crystal; symmetry; system; theory; result
IrNi2 intermetallic; I4/mmm, no. 139; (001) face, d_slab = 20.6 Å; HSE12; calculated bandgap energy 0.00 eV
La2Ir4InGa3 intermetallic; P-4m2, no. 115; -; DFT (PBEsol); E_form -0.63 eV atom⁻¹
Na2TlPO4; I-42m; (100) surface, 5.6 Å film; HSE06 hybrid DFT; calculated bandgap energy 4.41 eV
WRu3 intermetallic; I4/mmm, no. 139; (100) face, d_slab = 9.5 Å; optB86b-vdW; density of states within about 0.2 eV of the Fermi energy 1.021 states/eV per atom